Calculated properties

r2SCAN run on low-density amorphous InGaZnO₄ (5.24 g/cm³), O atom (bonded to 3 In; to 3 In and 1 Zn without the defect; 1.82 Å from the defect) at an O vacancy (charge +2; the missing O was bonded to 2 In and 1 Zn; nearest metals In at 2.0 Å, In at 2.1 Å, Zn at 2.3 Å, Ga at 3.1 Å and Zn at 3.2 Å) (remark: not checked against measurements; a learned potential made the glass; includes a lasting rearrangement of the glass; without the cell's charged background, about 0.2 eV higher per unit of positive charge; with the core hole its sign may differ) finished: initial-state O 1s binding-energy shift (relative to its element's mean in the defect-free film) = 0.04 eV, initial-state O 1s binding-energy shift (relative to the same atom without the defect) = 0.33 eV